Calculated properties

| formula | space group | case | functional | calculated minimum vertical band gap [eV] |
|---|---|---|---|---|
| Bi₂S₂Se | R3̄m | uniaxial strain ∥ [11̄00]: -0.8% | rev-vdW-DF2 | 0.498 |